Computed values

PBE+D3(BJ) predicts that monoclinic VOF₃ (P2₁/c, No. 14) has an energy relative to the Pnc2 structure of -98.24 meV/atom.